First-principles data

Q: What does PBEsol ΔSCF on r2SCAN+rVV10 geometries give for a C atom (in C7H11NZr; bonded to 3 H and N; one of 2 alike) of the adsorbed product of the step O-H* + O-Zr(C5H5)(NMe2)2* → (O)2Zr(C5H5)(NMe2)* + HNMe2 (earlier: ZrCp(NMe2)3 binds at O-H and loses NMe2 as HNMe2) on hydroxylated monoclinic HfO2(-111) surface (2.3 terminal OH/nm², 2.3 bridging OH/nm²) (adsorbate coverage of 0.76 per nm²) (remark: its lab check passed, but had no case like this; the product may have lower forms)?
A: The binding energy Eb of the carbon 1s level with respect to the vacuum level of the surface without adsorbates (calibrated to one measured line) is 290.29 eV.

Task: estimate the PBEsol ΔSCF on r2SCAN+rVV10 geometries result for a C atom (in C10H15Sr; bonded to 3 H and C; one of 5 alike) of reacted Sr(C5Me5)2 (split into C10H15Sr (on O) and C10H16 (with H from the slab, with no bond to the surface)) on α-cristobalite SiO2(101) slab with single (Q3) silanols at a coverage of 4.9 nm⁻² (adsorbate coverage of 0.61 per nm²) (remark: its lab check passed, but had no case like this; other products may be lower).
Answer: binding energy Eb of the carbon 1s level with respect to the vacuum level of the surface without adsorbates (calibrated to one measured line) 289.70 eV

Task: estimate the r2SCAN ΔSCF on r2SCAN+rVV10 geometries result for a C atom (bonded to 3 H and C; one of 3 alike) of intact adsorbed AlEt3 on TiN(111) with NH adsorbed at 100% of the lattice positions that the next N atoms would occupy (adsorbate coverage of 1.08 per nm²) (remark: its lab check passed, but had no case like this; an idealized termination; the hole is probably overscreened in this small cell).
Answer: BE(C 1s) relative to the Fermi edge with single-line experimental calibration 285.04 eV

Task: estimate the HSE06 ΔSCF on r2SCAN+rVV10 geometries result for a C atom (in a molecule with no bond to the surface; bonded to 3 H and C; one of 3 alike) of intact adsorbed tBuCOOH on hydroxylated α-Al2O3(0001) surface with 15.3 bridging OH groups per nm² (adsorbate coverage of 0.73 per nm²).
Answer: binding energy Eb of the carbon 1s level with respect to the vacuum level of the surface without adsorbates (calibrated to one measured line) 289.79 eV

Q: What does HSE06 ΔSCF on r2SCAN+rVV10 geometries give for a C atom (bonded to 2 H and 2 C; one of 2 alike) of intact adsorbed Ru(EtCp)2 on bare Cu2O(111) (coverage 0.81 per nm²) (remark: its lab check passed, but had no case like this; another termination may be more stable; the surface is metastable, as it has a lower form)?
A: The binding energy Eb of the carbon 1s level with respect to the vacuum level of the surface without adsorbates (calibrated to one measured line) is 290.38 eV.

Q: What does r2SCAN ΔSCF on r2SCAN+rVV10 geometries give for a C atom (in a molecule with no bond to the surface; bonded to 3 H and N; one of 2 alike) of intact adsorbed SiMe3(NMe2) on Ru(0001) with 1 ML of H in fcc sites (adsorbate coverage of 0.99 per nm²) (remark: its lab check passed, but had no case like this)?
A: The BE(C 1s) relative to the Fermi edge with single-line experimental calibration is 285.05 eV.

Task: estimate the PBEsol ΔSCF on r2SCAN+rVV10 geometries result for a C atom (in C2H6N; bonded to 3 H and N; one of 2 alike) of reacted Zr(NMe2)4 (split into C6H18FN3Zr (with F from the slab, with no bond to the surface) and C2H6N (on Si)) on β-Si3N4(0001) with 6.0 F and 6.0 NH per nm² (coverage 0.67 per nm²) (remark: its lab check passed, but had no case like this; other products may be lower).
Answer: binding energy Eb of the carbon 1s level with respect to the vacuum level of the surface without adsorbates (calibrated to one measured line) 290.74 eV

Q: What does RPBE ΔSCF on r2SCAN+rVV10 geometries give for a C atom (in C13H17HfO; bonded to H, 2 C and Hf; one of 8 alike) of reacted Hf(MeCp)2Me(OMe) (split into C13H17HfO (on Mo and O) and CH3 (on Mo)) on Mo(110) with half a monolayer of O adsorbed at three-fold hollows in a (2×1) pattern (adsorbate coverage of 0.55 per nm²) (remark: its lab check passed, but had no case like this; other products may be lower)?
A: The BE(C 1s) relative to the Fermi edge with single-line experimental calibration is 284.56 eV.